Calculated properties

rev-vdW-DF2 run on WMoAs2Br2 (No. 156), under biaxial strain of +2% in the (0001) plane, other dimensions fixed finished: mh* (harmonic average over directions) = 7.314 m_0, E(ε) − E(0) = 9.033 meV/atom, average in-plane stress (tensile positive) = 3.525 GPa
r2SCAN run on AgBaCoH6 (F-43m) (remark: doubtful) finished: mh* (harmonic average over directions) = 4.394 m_0